Calculated properties

| Crystal | Space group | Functional | Calculated Eg^dir [eV] |
|---|---|---|---|
| Cs3SiSe3 | C2/m, monoclinic | HSE06 hybrid DFT | 3.32 |